Computed values

Task: estimate the DFT (r2SCAN) result for ReFe in C2/m (remark: doubtful: a missing or small moment may come from starting with too little spin, or none).
Answer: ΔE_f 0.36 eV atom⁻¹

Q: What does hybrid DFT (HSE06) give for Fe4Co6NiPd5 in P-1?
A: The calculated band gap is 0.00 eV.